Computed values

CuZn(110) on CuAlO2(01−12) (delafossite structure) was studied in r²SCAN+rVV10 with HSE06 band edges, where its n-SBH equals 1.92 eV.
Cd0.125Mg0.875Se/InP on InP(110) was studied in HSE06+SOC (remark: this method failed a lab check: barrier for electrons), where its CBO (InP relative to Cd₀.₁₂₅Mg₀.₈₇₅Se) equals -0.597 eV.
a crystalline TiV/a-Al₂O₃ gate stack was studied in DFT (r2SCAN) (remark: a learned potential made the glass), where its electrode work function (WF) after interface cleavage equals 4.203 eV and its unrelaxed Wad equals 4.057 J/m^2.
Fm-3m TiN(100) on Fm-3m Tl2PtCl6(100) was studied in r²SCAN+rVV10 with HSE06 band edges (remark: this method failed a lab check: a barrier's change between two metals on one substrate), where its n-SBH equals 0.48 eV and its p-SBH equals 2.08 eV.
Na(110)/Cu₂ZnGeS₄(110) was studied in r²SCAN+rVV10, where its closest atomic contact across the interface equals 2.69 angstrom and its interface dipole potential step ΔV equals -2.07 eV.
R-3 NaBiO3(0001) on Fd-3m Ge(100) was studied in r²SCAN+rVV10 with HSE06 band edges, where its VBO (NaBiO₃ relative to Ge) equals -3.34 eV and its CBO (NaBiO₃ relative to Ge) equals -1.37 eV.
Within r²SCAN+rVV10 with HSE06 band edges, P63/mmc Pt2B(0001) on P-4m2 InGaSb2(100) [zincblende (110)] (remark: this method failed a lab check: a barrier's change between two metals on one substrate) is found to have an n-SBH of -0.09 eV and a p-SBH of 0.20 eV.
Within dielectric-dependent PBE0, the 4H-SiC–a-SiZnO₃ interface (remark: a learned potential made the glass) is found to have a calculated forbidden gap width of the dielectric of 6.405 eV.